1. silanol-terminated SiO2 (α-cristobalite, (101) face) with 4.9 single ≡Si–OH sites per nm², S atom (in ClHSSb; bonded to H and Sb; accepting an H bond from O) of the adsorbed product of the step O-SbCl2* + H2S → O-SbCl(SH)* + HCl (earlier: SbCl3 binds at O-H and loses Cl as HCl), 0.61 nm⁻² coverage: r²SCAN ΔSCF on r²SCAN+rVV10 geometries (remark: not checked against measurements; the product may have lower forms) initial-state contribution to the S 2p3/2 core-level shift relative to S bonded to 2 H in gas-phase H2S 0.39 eV